## amorphous phase of Ta2O5, one He atom, at one cell's lowest site, centred 2.41 Å from the nearest atom of the undisturbed glass, closest contact He to O 2.46 Å
r²SCAN on r²SCAN+rVV10 geometries results
remark: not checked against measurements; a learned potential made the glass
solution energy (from the free gas, negative if bound): 0.11 eV

## an extra Ta atom in amorphous W4N, relaxed from the largest voids, mean over sites
PBEsol on r²SCAN geometries results
remark: not checked against measurements; a learned potential made the glass
solution energy (against bulk Ta): 0.18 eV

## TaC (space group Fm-3m), V_Ta–O complex, O next to 5 Ta, host C displaced off the lattice sites, including the vacancy's formation, O taken from O2 gas, removed Ta referred to the pure element
r²SCAN+rVV10 on rescaled r²SCAN geometries results
remark: not checked against measurements
solution energy (without zero-point energy): 2.57 eV
solution energy (with zero-point energy from r2SCAN): 2.58 eV

## NiSi (space group Pnma), tin substituting for silicon (Sn_Si), rich limits set by the pure elements or spontaneous vacancies, ignoring other compounds
RPBE on r²SCAN geometries results
remark: not checked against measurements
solution energy (Ni-rich, Sn from bulk Sn): 0.32 eV
solution energy (Si-rich, Sn from bulk Sn): 1.25 eV